DFT results

PbS(110) grown on ferroelectric orthorhombic HfO$_2$(110) by r2SCAN+rVV10 => work of separation 0.96 J/m², shortest distance across 2.33 Å, interface dipole 0.35 eV
FeNi$_3$(111) grown on RuGa$_2$(010) by r2SCAN+rVV10 (remark: this method failed a lab check: work of separation) => work of separation 3.67 J/m²
hexagonal NbN(10$\bar{1}$1) grown on hexagonal CdS(10$\bar{1}$0) by r2SCAN+rVV10 (remark: this method failed a lab check: work of separation) => work of separation 2.02 J/m²
R-3m Sr3V2O8(01-12) on R-3m KLaO2(10-14) by r2SCAN+rVV10 => work of separation 0.73 J/m², shortest distance across 2.39 Å, interface dipole 0.37 eV
P3121 Se(10-10) on P63/mmc SrAgP(0001) by r2SCAN+rVV10 => work of separation 1.20 J/m², shortest distance across 2.34 Å, interface dipole 3.53 eV
P-3m1 Mg3Sb2(0001) on Pnma GeSe(100) by r2SCAN+rVV10 => work of separation 0.69 J/m², shortest distance across 2.70 Å, interface dipole -0.68 eV
Fe$_3$Al$_2$Si$_4$(001) grown on AlGaN$_2$(010) [wurtzite (10-10)] by r2SCAN+rVV10 (remark: this method failed a lab check: work of separation) => work of separation 2.60 J/m²
WN(10$\bar{1}$0) grown on LaOF(001) by r2SCAN+rVV10 (remark: this method failed a lab check: work of separation) => work of separation 1.00 J/m²
I4/mcm TiSb2(110) on P4/nmm LaOF(001) by r2SCAN+rVV10 (remark: this method failed a lab check: work of separation) => work of separation 1.29 J/m²
FeSi(110) grown on cubic CdSe(110) by r2SCAN+rVV10 => work of separation 1.46 J/m², shortest distance across 2.44 Å, interface dipole 0.93 eV
ZnTe(110) grown on InGaAs$_2$(112) [zincblende (110)], lattice match 2 by r2SCAN+rVV10 => work of separation 1.15 J/m², shortest distance across 2.41 Å, interface dipole 0.03 eV
ZnV$_2$O$_6$(10$\bar{1}$) grown on CaTiSiO$_5$(100) by r2SCAN+rVV10 => work of separation 1.19 J/m², shortest distance across 1.91 Å, interface dipole 0.46 eV
FeNi$_3$(100) grown on Ta$_4$N$_5$(001) by r2SCAN+rVV10 => work of separation 3.04 J/m², shortest distance across 1.99 Å, contact potential 2.09 eV
GeSb$_2$Te$_4$(0001) grown on CaMoO$_4$(001) by r2SCAN+rVV10 => work of separation 0.27 J/m², shortest distance across 3.19 Å, interface dipole -0.24 eV
Rh(111) grown on AlF$_3$(0001) by r2SCAN+rVV10 (remark: this method failed a lab check: work of separation) => work of separation 0.69 J/m²
Ni$_2$In$_3$(0001) grown on SiTe$_2$(0001) by r2SCAN+rVV10 => work of separation 0.95 J/m², shortest distance across 2.82 Å, contact potential -0.70 eV
InP(110) grown on Ba$_3$Nb$_2$O$_8$(01$\bar{1}$2) by r2SCAN+rVV10 => work of separation 0.99 J/m², shortest distance across 2.20 Å, interface dipole 1.69 eV
cubic TaN(100) grown on hexagonal MoS$_2$(0001) by r2SCAN+rVV10 (remark: this method failed a lab check: work of separation) => work of separation 0.98 J/m²
F-43m AlAs(111)A on R3m Sb2TeSe2(0001) by r2SCAN+rVV10 => work of separation 0.69 J/m², shortest distance across 2.59 Å
Hf$_5$Te$_4$(110) grown on Sr$_2$Ta$_2$O$_7$(010) by r2SCAN+rVV10 (remark: this method failed a lab check: work of separation) => work of separation 0.75 J/m²
RuAl(100) grown on Sb$_2$Se$_3$(100) by r2SCAN+rVV10 (remark: this method failed a lab check: work of separation) => work of separation 3.46 J/m²
P6/mmm LaGa2(0001) on Fm-3m Co(111) by r2SCAN+rVV10 => work of separation 3.51 J/m², shortest distance across 2.52 Å, contact potential -0.87 eV
Ni$_2$Si(100) grown on GeAsSe(001) by r2SCAN+rVV10 (remark: this method failed a lab check: work of separation) => work of separation 1.66 J/m²
Mn$_3$Ga(001) grown on Er$_2$O$_2$Se(01$\bar{1}$1) by r2SCAN+rVV10 (remark: this method failed a lab check: work of separation) => work of separation 1.25 J/m²
Al(001)/K-terminated KMgF$_3$(001) by r2SCAN+rVV10 (remark: the interface didn't stay intact; this method failed a lab check: a work of adhesion's change between two substrates) => work of separation 0.30 J/m², work of adhesion (at most twice the metal's surface energy) 0.30 J/m², contact angle 138 degrees
Tm(10$\bar{1}$0) grown on Gd$_3$NbO$_7$(010) by r2SCAN+rVV10 (remark: this method failed a lab check: work of separation) => work of separation 2.55 J/m²
Ru(10$\bar{1}$0) grown on Bi$_2$O$_2$Se(112) by r2SCAN+rVV10 (remark: this method failed a lab check: work of separation) => work of separation 2.21 J/m²
Pd$_7$Se$_4$(010) grown on ScB$_2$(11$\bar{2}$0) by r2SCAN+rVV10 => work of separation 3.85 J/m², shortest distance across 2.21 Å, contact potential 1.39 eV
In(101)/NaTaO$_3$(001) by r2SCAN+rVV10 (remark: this method failed a lab check: a work of adhesion's change between two substrates) => work of separation 0.59 J/m², work of adhesion (at most twice the metal's surface energy) 0.59 J/m², contact angle 82 degrees
Pd(001)/diamond-type C(001) by r2SCAN+rVV10 (remark: this method failed its lab check) => work of separation 3.46 J/m², work of adhesion (at most twice the metal's surface energy) 3.46 J/m², contact angle 49 degrees; vs experimental value: Pd on C (graphite): work of adhesion = 2.5 J/m² (1833 K, liquid metal, contact angle)
Zr$_3$O(0001) grown on Pd(111) by r2SCAN+rVV10 => work of separation 5.49 J/m², shortest distance across 2.50 Å, contact potential -0.90 eV
C2/c ZnSiO3(100) on P-3c1 Mg4Ta2O9(0001) by r2SCAN+rVV10 => work of separation 2.21 J/m², shortest distance across 1.94 Å, interface dipole 1.55 eV